amorphous InGaZnO4 quenched at 3 K/ps, O atom (bonded to 3 Ga at 1.83 to 1.99 Å), defect-free, quenched sample 8 by r²SCAN with semicore states (remark: such values missed their lab check; a learned potential made the glass) → ¹⁷O quadrupole coupling constant (C_Q) 5.50 MHz